| Crystal | Symmetry | Method | Result |
|---|---|---|---|
| KFeZrF7 | Cmcm, #63 | PBE+U | total magnetic moment per atom 0.40 μB/atom |
| GaBP2 | P-4m2, #115 | PET-OMat-S (machine-learned potential) | volume per atom 15.9 Å3/atom |